Calculated properties

With RPBE on r2SCAN geometries, we obtain for Li diffusion by exchange with a vacancy in ScAl [No. 221] (substitutional on the Al site, paired with V_Al) (remark: not checked against measurements; the whole cell distorts, so it may depend on the cell's size; an upper bound; activation energies built on it missed their lab check) an activation energy for migration in three dimensions of 2.55 eV and a peak energy of the highest impurity–vacancy exchange step, measured from the most strongly bound impurity–vacancy pair of 1.78 eV.
With PBEsol on r2SCAN geometries, we obtain for Re diffusion by exchange with a vacancy in zirconium [No. 194] (substitutional on the Zr site, paired with V_Zr) (remark: not checked against measurements) a barrier to migration parallel to the (001) plane of 1.12 eV, an upper limit on the migration energy for diffusion in all three dimensions of 1.31 eV, a peak energy of the highest impurity–vacancy exchange step, measured from the most strongly bound impurity–vacancy pair of 1.12 eV and an impurity–vacancy binding energy (positive if attractive) of 0.36 eV.
Calculations on Si vacancy (Va_Si) diffusion in titanium disilicide [No. 63] (self-diffusion, lattice parameters a < c < b) with r2SCAN (remark: not checked against measurements; activation energies built on it missed their lab check) yield a barrier to migration parallel to the (010) plane of 0.95 eV and an upper limit on the migration energy for diffusion in all three dimensions of 1.78 eV.
With optB86b-vdW on r2SCAN geometries, we obtain for Cr diffusion by exchange with a vacancy in ruthenium monosilicide [No. 221] (substitutional on the Ru site, paired with V_Ru) (remark: not checked against measurements; an upper bound; sensitive to the numerical settings; activation energies built on it missed their lab check) an activation energy for migration in three dimensions of 3.39 eV and a peak energy of the highest impurity–vacancy exchange step, measured from the most strongly bound impurity–vacancy pair of 3.11 eV.
With RPBE, we obtain for diffusion of the pair of substitutional Mo and a vacancy on Al sites along the Σ3 (112)[1-10] symmetric tilt grain boundary in L12 Al3Sc (remark: not checked against measurements) an activation energy for migration along [1-10] of 2.35 eV, an activation energy for migration along [11-1] of 2.34 eV, a migration barrier along the easiest direction, referenced to bulk of 0.43 eV and a migration barrier in the easiest direction minus the bulk's, plus the segregation energy of -0.63 eV.
With r2SCAN, we obtain for Pt_i migration in B1 magnesia (path: the lowest for long-range travel, charge +2) (remark: not checked against measurements) a diffusion barrier of 0.80 eV, a migration volume (positive if pressure raises the barrier) of -0.9 Å3, a rate of change of the diffusion barrier with equibiaxial tensile strain in the (001) plane, lowest value over orientations of -59 meV/%, a biaxial strain sensitivity of the activation energy for migration, (001) plane, tension positive, signed maximum over orientations of 84 meV/%, a lowest (signed) strain coefficient of the migration energy among orientations, under uniaxial tension along [110] of -32 meV/% and an upper limit over orientations of the slope of hopping barrier versus tensile strain, uniaxial loading along [110] of 108 meV/%.
Calculations on Va_Ir in Al3Ir [No. 194] with r2SCAN (remark: this method missed its lab check on diffusion in compounds; its lowest form is Al vacancy plus Al on Ir's site; a lower path may exist; may depend on the cell's size; may not be converged with the cell's size; uses lower magnetic states in which it wasn't relaxed; the crystal distorts easily, so it may depend on the cell) yield a basal-plane migration energy of 3.27 eV, a transition-state energy for basal-plane migration, referenced to the unreconstructed defect of 3.22 eV, a migration energy along the c axis of 3.41 eV, a migration barrier along the c axis relative to the lowest metastable state on the path of 3.29 eV and a transition-state energy for migration along the c axis, referenced to the unreconstructed defect of 3.36 eV.
With r2SCAN, we obtain for Ge diffusion by exchange with a vacancy in Ti2AlN [No. 194] (substitutional on the Al site, paired with V_Al) (remark: not checked against measurements; activation energies built on it missed their lab check) a barrier to migration parallel to the (001) plane of 0.83 eV and a peak energy of the highest impurity–vacancy exchange step, measured from the most strongly bound impurity–vacancy pair of 0.57 eV.
Calculations on diffusion of the pair of substitutional Cl and a vacancy on Si sites along the (011) twin boundary in MnP-type NiSi with RPBE (remark: not checked against measurements) yield an activation energy for migration along [100] of 1.29 eV, an activation energy for migration along [01-1] of 1.26 eV, a migration barrier along the easiest direction, referenced to bulk of -0.01 eV and a migration barrier in the easiest direction minus the bulk's, plus the segregation energy of -0.35 eV.
Calculations on Ga_i migration in tantalum diboride [No. 191] with RPBE on r2SCAN geometries (remark: not checked against measurements) yield a barrier to migration parallel to the (001) plane of 2.74 eV, an upper limit on the migration energy for diffusion in all three dimensions of 4.08 eV, a formation energy of the highest transition state for Ga migration, referenced to bulk Ga of 11.03 eV, an energy cost of the true interstitial over the most stable form, where it replaces a host atom on its site of 3.80 eV and an interstitial migration energy Em along a path that never takes a substitutional site of 0.30 eV.
Calculations on Ca_i migration in Ta5N6 [No. 193] with optB86b-vdW on r2SCAN geometries (remark: not checked against measurements; a lower path may be missing; may be a little too low, as the path may rely on the cell's periodic images) yield an Em along [001] of 7.97 eV and a formation energy of the highest transition state for Ca migration, referenced to bulk Ca of 7.71 eV.
Calculations on Zn diffusion by exchange with a vacancy in IrAl [No. 221] (substitutional on the Ir site, paired with V_Ir) with RPBE on r2SCAN geometries (remark: not checked against measurements; an upper bound; activation energies built on it missed their lab check) yield an activation energy for migration in three dimensions of 4.29 eV and a peak energy of the highest impurity–vacancy exchange step, measured from the most strongly bound impurity–vacancy pair of 0.98 eV.
With PBEsol on r2SCAN geometries, we obtain for Ti diffusion by exchange with a vacancy in Ru2Al3 [No. 139] (substitutional on the Al site, paired with V_Al) (remark: not checked against measurements; a lower, disordered structure isn't counted; an upper bound; activation energies built on it missed their lab check) a barrier to migration parallel to the (001) plane of 0.89 eV, an upper limit on the migration energy for diffusion in all three dimensions of 3.58 eV and a peak energy of the highest impurity–vacancy exchange step, measured from the most strongly bound impurity–vacancy pair of 0.89 eV.
With PBEsol, we obtain for diffusion of the interstitial N along the (114)[1-10] symmetric tilt grain boundary in C11b WSi2 (remark: not checked against measurements) an activation energy for migration along [1-10] of 1.66 eV, an activation energy for migration along [22-1] of 1.66 eV, a migration barrier along the easiest direction, referenced to bulk of 0.80 eV and a migration barrier in the easiest direction minus the bulk's, plus the segregation energy of -1.44 eV.
Calculations on In_i migration in tantalum monocarbide [No. 225] with optB86b-vdW on r2SCAN geometries (remark: not checked against measurements) yield an activation energy for migration in three dimensions of 3.48 eV, a formation energy of the highest transition state for In migration, referenced to bulk In of 16.04 eV, an energy cost of the true interstitial over the most stable form, where it replaces a host atom on its site of 1.98 eV and an interstitial migration energy Em along a path that never takes a substitutional site of 1.50 eV.
Calculations on Sn_i migration in molybdenum phosphide [No. 187] with RPBE on r2SCAN geometries (remark: not checked against measurements) yield a barrier to migration parallel to the (001) plane of 3.18 eV, an activation energy for migration in three dimensions of 3.25 eV, a formation energy of the highest transition state for Sn migration, referenced to bulk Sn of 10.47 eV, an energy cost of the true interstitial over the most stable form, where it replaces a host atom on its site of 2.79 eV and an interstitial migration energy Em along a path that never takes a substitutional site of 0.46 eV.